Co<sub>3</sub>Ge<sub>3</sub>Si<sub>4</sub> [Im-3m, cubic], (211)-oriented surface, ISPIN = 1
functional: r²SCAN
work function: 4.8 eV

BaRh<sub>2</sub>SnO<sub>6</sub> [Cmcm, orthorhombic]
functional: HSE
formation energy: -1.6 eV/atom

Cr3TcB8 [Pm]
functional: GGA-PBEsol
shear modulus: 237 GPa
Young's modulus: 565 GPa

SnS (tin monosulfide) [P4<sub>1</sub>2<sub>1</sub>2, tetragonal]
functional: HSE
theoretical least direct gap: 1.48 eV
experiment: SnS (orthorhombic, Pnma): smallest direct gap = 1.3 eV (approximate)

MgBi<sub>2</sub> [Cmcm, orthorhombic]
functional: r2SCAN+rVV10
density: 8.47 g/cm³
energy above competing phases: 132 meV/atom
cohesive energy: 2.33 eV/atom
states at Fermi level: 0.33 per eV per atom

BiTe<sub>4</sub>I [P3m1, trigonal]
functional: r²SCAN
net magnetic moment: 0.0 μB/atom

CaMg<sub>2</sub>Ga<sub>2</sub>P<sub>4</sub> [R-3m, rhombohedral]
functional: r²SCAN
volume: 21 Å³/atom

Li<sub>6</sub>Ni<sub>3</sub>In<sub>5</sub>GaO<sub>15</sub> [C2/c, monoclinic]
functional: r²SCAN
density: 6.04 g/cm³
energy above competing phases: 32 meV/atom
cohesive energy: 4.49 eV/atom

Sc<sub>3</sub>O<sub>2</sub>S<sub>2</sub> [R-3m, rhombohedral]
functional: r²SCAN
formation energy: -3.0 eV/atom

NbMo2Ga [P42/mmc]
functional: r2SCAN, from the optical spectrum
plasma energy of the free electrons: 2.78 eV

Ba<sub>2</sub>AgBi [Fm-3m, cubic], temperature: 300, bands: hse06, carriers: holes, doping: 19
functional: AMSET without the carriers' screening of phonons (r2SCAN's bands fitted to HSE06's, with spin-orbit coupling)
Seebeck coefficient with 10¹⁹ holes per cm³ at 300 K by AMSET: 278 μV/K

WMoO<sub>6</sub> [R3, rhombohedral]
functional: r2SCAN+U
density: 5.81 g/cm³
energy above competing phases: 19 meV/atom

HfW<sub>2</sub>O<sub>8</sub> (hafnium tungstate) [P2<sub>1</sub>3, cubic]
functional: r2SCAN+U
bulk modulus: 103 GPa
experiment: bulk modulus = 69 GPa (α, 298 K)

Ba2Pb2Ti3O10 [Fmm2]
functional: r2SCAN with the gap of HSE06, with independent particles
highest principal refractive index at 532 nm: 2.48

FeAlO2(OH)2 [Pmn21], temperature: 300
functional: Boltzmann equation in r2SCAN+rVV10
remark: without scattering by spins
mean lattice thermal conductivity at 300 K by the Boltzmann equation in r2SCAN: 18.21 W/(m K)
lattice thermal conductivity in r2SCAN with dispersion forces at 300 K in the worst direction: 5.36 W/(m K)
ratio of the best direction's lattice thermal conductivity to the worst's at 300 K by the Boltzmann equation in r2SCAN: 5.23

Mg<sub>3</sub>Pt<sub>4</sub>Be<sub>16</sub>Cd [P-43m, cubic], temperature: 300
functional: Boltzmann equation in PET-MAD, on a structure that the potential relaxed and DFT didn't
mean lattice thermal conductivity at 300 K by the Boltzmann equation in a learned potential: 8.70 W/(m K)
lattice thermal conductivity in its best direction at 300 K by the Boltzmann equation in a learned potential: 8.70 W/(m K)
lattice thermal conductivity in its worst direction at 300 K by the Boltzmann equation in a learned potential: 8.70 W/(m K)
ratio of the best direction's lattice thermal conductivity to the worst's at 300 K by the Boltzmann equation in a learned potential: 1.00
mean lattice thermal conductivity with one isotope of each element at 300 K by the Boltzmann equation in a learned potential: 8.78 W/(m K)
mean width of the phonons, as a share of their frequency, at 300 K by the Boltzmann equation in a learned potential: 1.01 %

cristobalite-type boron phosphate
functional: r²SCAN
Debye mean of the sound speeds: 5.34 km/s
highest sound speed in any direction: 8.10 km/s
lowest sound speed in any direction: 4.13 km/s
acoustic impedance of a polycrystal: 20.6 MRayl
least lattice thermal conductivity at 300 K by Cahill's model: 1.50 W/(m K)

chalcopyrite zinc silicon phosphide [I-42d, tetragonal]
functional: HSE
density-of-states mass of the holes in HSE06: 0.51 mₑ
density-of-states mass of the electrons in HSE06: 0.44 mₑ
complexity factor of the holes in HSE06: 1.1
hole mass in HSE06, in the lightest direction: 0.43 mₑ
hole mass in HSE06, in the heaviest direction: 0.50 mₑ
least vertical distance from the holes' band to the next, near its edge, in HSE06: 0.08 eV

BaMgF<sub>4</sub> (barium magnesium fluoride) [Cmc2<sub>1</sub>, orthorhombic]
functional: r²SCAN
density: 4.54 g/cm³
energy above competing phases: 4 meV/atom
cohesive energy: 5.23 eV/atom
experiment: density = 4.5 g/cm³

Fe3S [P4/nmm]
functional: r²SCAN
density: 5.58 g/cm³
energy above competing phases: 153 meV/atom
cohesive energy: 4.36 eV/atom
states at Fermi level: 0.61 per eV per atom
experiment: Fe3S (I-4): density = 7.05 g/cm³ (298 K)

FeSn<sub>2</sub>GeS<sub>4</sub> [P1, triclinic]
functional: r²SCAN
volume: 21 Å³/atom

GaAlN<sub>2</sub> [R3m, rhombohedral], temperature: 300, grain: 20
functional: Boltzmann equation in r2SCAN
mean lattice thermal conductivity at 300 K by the Boltzmann equation in r2SCAN: 152.11 W/(m K)
lattice thermal conductivity in its worst direction at 300 K by the Boltzmann equation in r2SCAN: 117.09 W/(m K)
ratio of the best direction's lattice thermal conductivity to the worst's at 300 K by the Boltzmann equation in r2SCAN: 1.45
mean width of the phonons, as a share of their frequency, at 300 K by the Boltzmann equation in r2SCAN: 0.31 %
share of the lattice thermal conductivity that is tunnelling between modes at 300 K by the Boltzmann equation in r2SCAN: 0.31 %
mean lattice thermal conductivity in r2SCAN at 300 K in grains of 20 nm: 20.0 W/(m K)

WPt<sub>3</sub> [P6<sub>3</sub>/mmc, hexagonal]
functional: r²SCAN
shear modulus: 111 GPa
Young's modulus: 297 GPa

Al<sub>2</sub>O<sub>3</sub> (alumina) [C2/m, monoclinic]
functional: r²SCAN
shear modulus: 60 GPa
Young's modulus: 154 GPa
experiment: Al2O3 (phase not stated): shear modulus = 165 GPa (ceramic), Young's modulus = 380 GPa (fiber)